Calculated properties

compound; symmetry; method; vt (polycrystal) [km s⁻¹]; ΘD (elastic) [K]
AgBiCuK4Sb; Cm, no. 8; PET-OMAD-S (machine-learned potential); 1.528; 157.8
Cd3InIr2Sr4; Cm, no. 8; MACE-MPA-0 (machine-learned potential); 1.529; 165.3
AgCs4Cu3O4; Fmm2, no. 42; DFT-PBEsol; 1.341; 154.8
BaSr2Te3; C2/c, no. 15; HSE12s; 2.042; 197.9
Ge4NbTa2Ti3; Amm2, no. 38; PET-OMat-S (machine-learned potential); 3.177; 413.7
Ga3LaN6Y2; C2, no. 5; PET-OMAD-S (machine-learned potential); 2.859; 395.8
Co2Ni5Pd; Pm, no. 6; EAM (force field); 2.709; 399.9
Hf3Si4Ta4Ti; Amm2, no. 38; PET-OMAD-S (machine-learned potential); 2.026; 263.5